DFT results

Task: estimate the rev-vdW-DF2 result for the MoSi₂(110) surface step SiBrCl(a) → SiCl(a) + Br(a) (tetragonal phase, Mo/Si-terminated).
Answer: Si-Br bond length in the transition state (breaking bond) 2.87 Å, imaginary frequency of the transition state (magnitude, rigid slab) 60 1/cm, net charge on the adsorbate at the saddle point (Bader partitioning) -0.72 e and zero-point energy correction to the forward activation energy -0.01 eV